First-principles data

lone N2 molecule on free-standing monolayer h-BN with a 10-atom double-hexagon pore, one H bonded to each of its 8 edge atoms, the defect, once relaxed, is different on its two sides, one of which is termed upper
functional: rev-vdW-DF2 on r2SCAN+rVV10 geometries
remark: r2SCAN+rVV10 missed its lab check on the few such cases measured
adsorption energy (in its physisorption well on the upper side on the way in, negative if bound): -0.110 eV

clean (110) surface of GaP, reaction P2(g) → P2* (adsorption of a growth species), A_cell = 1.25 nm²
functional: RPBE//r2SCAN+rVV10
remark: not checked against measurements
E_ad (negative if bound): -0.49 eV

atomic O on the Al-terminated NiAl(100) surface, 1.5 O atoms/nm², most stable site
functional: RPBE on rescaled rev-vdW-DF2 geometries
remark: the same calculation in rev-vdW-DF2 missed its lab check on pure metals; the clean slab may be magnetic
binding energy of O on the surface with respect to gaseous H2O − H2 (negative when exothermic): -1.59 eV

clean Si(111)-2×2 with adatoms, reaction Sb2(g) → Sb2* (adsorption of a growth species), 1.54 nm² cell
functional: rev-vdW-DF2//r2SCAN+rVV10
remark: not checked against measurements; a bond of the slab itself opens
adsorbate binding energy E_b (negative if bound): -3.58 eV

one H2 molecule on free-standing graphene with a trivacancy
functional: RPBE-D3(0) on r2SCAN+rVV10 geometries
remark: r2SCAN+rVV10 missed its lab check on the few such cases measured; the molecule can also react with the sheet
E_ad at the equilibrium physisorption distance (negative means bound): -0.063 eV

one Ar atom on free-standing monolayer h-BN with a triangular 16-atom hole (ten B and six N) whose 12 rim atoms are replaced by O, the defect, once relaxed, is different on its two sides, one of which is termed upper
functional: RPBE-D3(0) on r2SCAN+rVV10 geometries
remark: r2SCAN+rVV10 missed its lab check on the few such cases measured
physisorption energy on the upper side, negative if bound: -0.078 eV

clean InAs(001)-β2(2×4), reaction As4(g) → As4* (adsorption of a growth species), 2.96 nm² cell
functional: HSE06-D3(BJ)//r2SCAN+rVV10
remark: not checked against measurements
adsorbate binding energy E_b (negative if bound): -1.40 eV

one H2 molecule on free-standing monolayer 1H-MoS2 with two neighbouring S vacancies in the upper face
functional: HSE06-D3(BJ) on r2SCAN+rVV10 geometries
remark: r2SCAN+rVV10 missed its lab check on the few such cases measured; the molecule can also react with the sheet
physisorption energy on the upper side, negative if bound: -0.101 eV